Calculated properties

Calculations on polar orthorhombic (Pca21) Hf0.5Zr0.5O2 ((101) film at -1% biaxial strain, one quasi-random Hf16Zr16O64 cell, lowest unconstrained path found for polarization reversal in 32 formula units) with DFT (PBEsol) (remark: not checked against measurements) yield a switching barrier of 52.2 meV per formula unit.